Compound; Symmetry; System; Theory; Result
disilicon carbide (Si₂C); #8; sulfur-on-carbon substitution (SC) (site 1 of 4), 1/12 substitution; r2SCAN; density of states within about 0.4 eV of the Fermi energy 0.053 states/eV per atom
Fe₅Co₃Pt₈; #6; neutral vacant platinum site (VPt) (site 6 of 8), supercell of 32 atoms; SOGGA11; "density of states within about 0.4 eV of the Fermi energy 0.991 states/eV per atom; DOS spin polarization near EF -45.33 %; total spin magnetic moment of the cell 45.27 Bohr magnetons; highest spin magnetic moment among all atomic sites 2.952 Bohr magnetons"
Sr2ScPd7P3; I-4m2; -; r2SCAN; density of states within about 0.4 eV of the Fermi energy 0.390 states/eV per atom
C15 NbCr₂; #227; -; LDA; density of states within about 0.4 eV of the Fermi energy 1.172 states/eV per atom
Ti₃Se₅; #2; phosphorus-on-selenium substitution (PSe) (site 3 of 5), 1/20 substitution; BEEF-vdW; density of states within about 0.4 eV of the Fermi energy 0.633 states/eV per atom
LaCoGa₆; #123; neutral vacant gallium site (VGa) (next to 2 Co and 3 Ga), supercell of 32 atoms; PBEsol; density of states within about 0.4 eV of the Fermi energy 0.470 states/eV per atom
Zr₃Ni₈Al; #8; neutral vacant nickel site (VNi) (site 1 of 4), supercell of 36 atoms; HSEsol; density of states within about 0.4 eV of the Fermi energy 0.497 states/eV per atom
Sr₂AgZn₄Ga₃; #115; -; GAM; density of states within about 0.4 eV of the Fermi energy 0.443 states/eV per atom